Simulation summary

formula & space group & case & functional & remark & result \\
\hline
HgZnPt$_{2}$F$_{12}$ & P-1, no. 2 & - & PBE & doubtful & m$_{h}$* (harmonic average over directions) 3.483 m₀ \\
HfSi3O8 & C2 & - & PBE & doubtful & m$_{h}$* (harmonic average over directions) 2.144 m₀ \\
ordered Ti$_{0.5}$Zr$_{0.5}$O$_{2}$ & Cmmm, no. 65 & on the lattice of HfZrO4 & PBE & - & m$_{h}$* (harmonic average over directions) 2.163 m₀ \\
rock-salt MgO & - & +1.5% uniaxial strain along [111] & LDA & - & m$_{h}$* (harmonic average over directions) 0.854 m₀; E$_{strain}$ 2.095 meV/atom; stress along the uniaxial loading direction (positive for tension) 5.293 GPa \\
ordered Sn$_{0.5}$Si$_{0.5}$O$_{2}$ & C2, no. 5 & at 4 GPa & optB86b-vdW & doubtful & m$_{h}$* (harmonic average over directions) 6.018 m₀ \\
BaPbTi$_{2}$O$_{6}$ & I4mm, no. 107 & - & PBEsol & - & m$_{h}$* (harmonic average over directions) 0.855 m₀ \\
PbCd$_{4}$S$_{4}$Se & I-4m2, no. 119 & +3% biaxial strain in the (100) plane & PBE+D3 & - & m$_{h}$* (harmonic average over directions) 1.422 m₀ \\
CaSrSn$_{2}$O$_{6}$ & Fm-3m, no. 225 & - & PBE & doubtful & m$_{h}$* (harmonic average over directions) 1.037 m₀ \\